Computed values

monoclinic Ag2Te2Se in C2/m by mBEEF -> density of states within about 0.2 eV of the Fermi level 0.518 states/eV per atom
Nb5Pd4As4, (110) thin film, thickness ~7 Å, Au replacing the outermost Pd atoms by DFT-r2SCAN -> density of states within about 0.2 eV of the Fermi level 0.641 states/eV per atom
trigonal Ta2NbC3 in P-3m1, (10-10) slab, 10.9 Å thick layer by DFT (LDA) -> density of states within about 0.2 eV of the Fermi level 0.427 states/eV per atom
tetragonal Fe2Al in I41/amd, (001) slab, 16.7 Å thick layer by GAM -> density of states within about 0.2 eV of the Fermi level 0.696 states/eV per atom, spin polarisation near the Fermi level -42.05 %, largest spin moment on one atom 2.655 μB
PtAg5, (10-10) film, about 13 Å thick ({11-20} on the underlying hexagonal axes), with Au for the outermost Ag by DFT-PBEsol -> density of states within about 0.2 eV of the Fermi level 0.328 states/eV per atom
Y5Ir2, (001) thin film, thickness ~7 Å, Co replacing the outermost Ir atoms by DFT-r2SCAN -> density of states within about 0.2 eV of the Fermi level 1.032 states/eV per atom
Cu8Al, (100) thin film, t_film ≈ 8 Å, surface ∥ parent {110}_cubic, outermost Cu → Ni by DFT-r2SCAN (remark: doubtful) -> density of states within about 0.2 eV of the Fermi level 0.717 states/eV per atom
rhombohedral Ta2BSe2 in R-3m by DFT (LDA) -> density of states within about 0.2 eV of the Fermi level 0.351 states/eV per atom
orthorhombic Sc2Ag2Al in Cmmm, (110) slab, 4.2 Å thick layer by DFT-PBEsol -> density of states within about 0.2 eV of the Fermi level 0.925 states/eV per atom
Ca7Pd2Au2 in Imm2, (010) surface, 15.2 Å film by GAM -> density of states within about 0.2 eV of the Fermi level 0.624 states/eV per atom
tetragonal MgRhZn in I4/mmm, (001) slab, 20.4 Å thick layer by DFT (LDA) (remark: doubtful) -> density of states within about 0.2 eV of the Fermi level 0.428 states/eV per atom
GdLa2O3, (10-10) thin film, film thickness ~9 Å, plane indexed on the ordered lattice, Y replacing the outermost La atoms by DFT-PBEsol -> density of states within about 0.2 eV of the Fermi level 0.432 states/eV per atom, spin polarisation near the Fermi level -25.71 %, largest spin moment on one atom 6.739 μB
rhombohedral La2AsTe in R-3m, (11-20) slab, 11.0 Å thick layer by DFT (LDA) -> density of states within about 0.2 eV of the Fermi level 0.518 states/eV per atom
tetragonal Fe5Co3Pd2 in P4/mmm by DFT-PBEsol -> density of states within about 0.2 eV of the Fermi level 0.842 states/eV per atom, spin polarisation near the Fermi level -66.52 %, shear modulus (Hill average) 85.10 GPa, Young's modulus (Hill average) 223.6 GPa, elastic constant C11 292.2 GPa, elastic constant C12 117.0 GPa
orthorhombic Ba2ZnAl2 in Immm, (010) slab, 10.3 Å thick layer by vdW-DF -> density of states within about 0.2 eV of the Fermi level 0.972 states/eV per atom
BaAuSn, (11-20) thin film, thickness ~12 Å, Pb replacing the outermost Sn atoms by DFT-PBEsol -> density of states within about 0.2 eV of the Fermi level 0.600 states/eV per atom
orthorhombic Au3Cu2In in Cmmm, (010) slab, 12.9 Å thick layer by DFT-PBEsol -> density of states within about 0.2 eV of the Fermi level 0.317 states/eV per atom
hexagonal TiRuP in P-62m, (10-10) slab, 16.1 Å thick layer by r2SCAN+SOC -> density of states within about 0.2 eV of the Fermi level 0.672 states/eV per atom
rhombohedral FePt2Ni2 in R3m, (11-20) slab, 6.6 Å thick layer by optB88-vdW -> density of states within about 0.2 eV of the Fermi level 1.380 states/eV per atom, spin polarisation near the Fermi level -59.26 %, largest spin moment on one atom 3.167 μB
hexagonal Zr6ZnSb2 in P-62m, (10-10) slab, 6.6 Å thick layer by BEEF-vdW -> density of states within about 0.2 eV of the Fermi level 1.479 states/eV per atom
Sc4Au3Ge in R-3m, (10-10) surface, 6.8 Å film by r2SCAN+SOC -> density of states within about 0.2 eV of the Fermi level 0.646 states/eV per atom
rhombohedral V2CGe in R3m by DFT (LDA) -> density of states within about 0.2 eV of the Fermi level 0.674 states/eV per atom, mean Fermi velocity 3.024 10⁵ m/s
hexagonal TiCuAl in P-6m2, (11-20) slab, 4.2 Å thick layer by DFT-PBEsol -> density of states within about 0.2 eV of the Fermi level 1.262 states/eV per atom
orthorhombic PtNiCu3 in Imm2 by DFT-HSE06 -> density of states within about 0.2 eV of the Fermi level 0.360 states/eV per atom
hexagonal Sc2InSe in P63/mmc by DFT-HSE06 -> density of states within about 0.2 eV of the Fermi level 0.467 states/eV per atom
hexagonal Sc2ZrO in P63/mmc by DFT (LDA) -> density of states within about 0.2 eV of the Fermi level 0.811 states/eV per atom
rhombohedral Sc4Pd2AgIn in R-3m, (10-10) slab, 6.8 Å thick layer by r2SCAN+rVV10 -> density of states within about 0.2 eV of the Fermi level 0.672 states/eV per atom
tetragonal TiNi3Zn2 in P4/mmm, (101) slab, 10.5 Å thick layer by OFR2 -> density of states within about 0.2 eV of the Fermi level 0.749 states/eV per atom
orthorhombic Sc2Pd2Ga in Immm, (001) slab, 11.5 Å thick layer by DFT-HSE06 -> density of states within about 0.2 eV of the Fermi level 0.454 states/eV per atom
tetragonal TiPtAuCu in I-4m2, (100) slab, 7.8 Å thick layer by DFT-PBEsol -> density of states within about 0.2 eV of the Fermi level 0.943 states/eV per atom
Rh4PtAl5 in P4/mmm, (110) surface, 4.2 Å film by BEEF-vdW -> density of states within about 0.2 eV of the Fermi level 0.536 states/eV per atom
La2Pd6Zn in P-3m1, (10-11) surface, 7.6 Å film by BEEF-vdW -> density of states within about 0.2 eV of the Fermi level 0.321 states/eV per atom